Simulation summary

W3TaS7Se [P3m1], neutral vacant W site (site 2 of 3), 36 atoms per supercell; PBE+D3(BJ); DOS within ~0.4 eV of E_F: 0.276 states/eV per atom
Sn2S2SeTe [P3m1]; revPBE+D3(BJ); DOS within ~0.4 eV of E_F: 0.245 states/eV per atom